Computed values

With sX-LDA, we obtain for a two-dimensional (2D) nanosheet of HfZrS$_{2}$Se$_{2}$ (space group Cm) (3 layers) a calculated min. direct gap of 1.007 eV.